Calculated properties

| formula | case | theory | average DOS within approximately ±0.2 eV of the Fermi level [states/eV per atom] |
|---|---|---|---|
| CrMo | (110)-oriented film, ~10 Å thick, outermost Cr replaced by W | v2-sregTM | 0.861 |